Calculated properties

Calculations on Hg2ZnTe3 in P-3m1 with HISS yield a mean atomic volume of 26 Å³/atom.
Calculations on Mo5Ni2 in #12 (external pressure of 9 GPa) with HISS yield a computed band gap of 0.0 eV.